Simulation summary

## NiSbAs (space group P2/m)
r2SCAN meta-GGA results
formation energy: -0.2 eV/atom

## Ba8RhIr2 (space group C2/m)
r2SCAN+rVV10 results
formation energy: -0.1 eV/atom

## BaAg2Bi2 (space group P2_1/m)
r2SCAN+rVV10 results
formation energy: -0.5 eV/atom

## Ba3Ag4 (space group C2/m)
r2SCAN meta-GGA results
formation energy: -0.3 eV/atom

## KLiNp2Se4 (space group Cmcm)
r2SCAN+rVV10 results
formation energy: -1.7 eV/atom

## CrAuSn4 (space group P4/mcc)
r2SCAN meta-GGA results
formation energy: 0.0 eV/atom

## IrPtZn4Si2 (space group P-6m2)
r2SCAN meta-GGA results
formation energy: -0.4 eV/atom

## Sr2Bi2Te5 (space group P-3m1)
r2SCAN+rVV10 results
formation energy: -1.0 eV/atom